Computed values

r²SCAN ΔSCF run on amorphous InGaZnO4, In atom (neighbours O at 2.10, 2.11, 2.13, 2.16 and 2.35 Å; nearest metal Ga at 3.27 Å; 2.56 Å from the defect) at an O vacancy (charge +2; the missing O was bonded to 3 In and 1 Ga; nearest metals In at 2.2 Å, Ga at 2.4 Å, In at 2.4 Å, In at 2.6 Å and Ga at 3.4 Å) (remark: not checked against measurements; a learned potential made the glass; without the cell's charged background, about 0.2 eV higher per unit of positive charge) finished: core-electron binding energy shift ΔCEBE of In 3d from the In mean in the defect-free film = 0.74 eV